Computed values

According to DFT (r2SCAN), Na2Cu2TeO6 (C2/m) has an effective mass of electrons of 23.00 m_e.

At the DFT (r2SCAN) level, Li2 Mn1 Np1 S4 (P2/m) shows an effective mass of electrons of 7.40 m_e.

According to r2SCAN+rVV10, CaIn2As2 (P63/mmc) has an effective mass of electrons of 0.08 m_e.

According to DFT (r2SCAN), F1 Ga1 O6 P2 (C2/c) has an effective mass of electrons of 0.60 m_e.

According to r2SCAN+rVV10, As1 Hg1 P1 (R3m) has an effective mass of electrons of 0.21 m_e.

According to r2SCAN+rVV10, Br4 Hg1 Na4 (I4/m) has an effective mass of electrons of 0.85 m_e.

According to DFT (r2SCAN), Ba2 F8 Zr1 (Pnma) has an effective mass of electrons of 18.00 m_e.

At the r2SCAN+rVV10 level, Pb5 Se6 Sn1 (C2/m) shows an effective mass of electrons of 0.16 m_e.